{"compound": "Fe3GaBa8Se4", "space_group": "Cm", "method": "r2SCAN", "V/N [A^3/atom]": 37}
{"compound": "Ba2N2F", "space_group": "C2/c", "method": "PBEsol", "V/N [A^3/atom]": 19}
{"compound": "Sn3Ge2Se10", "space_group": "C2/m", "method": "r²SCAN+D3(BJ)", "V/N [A^3/atom]": 25}
{"compound": "W4V3Hf2", "space_group": "Immm", "method": "PET-MAD-S 1.6 (machine-learned potential)", "V/N [A^3/atom]": 16}
{"compound": "PtTeSe2S2", "space_group": "P1", "method": "rVV10", "V/N [A^3/atom]": 24}
{"compound": "HfCuNS", "space_group": "R-3m", "method": "PBEsol", "V/N [A^3/atom]": 14}
{"compound": "GaIn4B3Sb8", "space_group": "P3m1", "method": "LDA", "V/N [A^3/atom]": 27}
{"compound": "Si2C", "space_group": "I-4m2", "method": "r²SCAN+rVV10", "V/N [A^3/atom]": 13}
{"compound": "MnMg13", "space_group": "C2/m", "method": "PBEsol", "remark": "not the ground state", "V/N [A^3/atom]": 22}
{"compound": "In4B4P2Sb5As", "space_group": "Fmm2", "method": "PET-OMAD-S (machine-learned potential)", "V/N [A^3/atom]": 23}
{"compound": "Y3Pd2Al", "space_group": "P4/mmm", "method": "PET-OMAD-S (machine-learned potential)", "V/N [A^3/atom]": 21}
{"compound": "SnRuCa", "space_group": "P4/nmm", "method": "PET-OMAD-S (machine-learned potential)", "V/N [A^3/atom]": 23}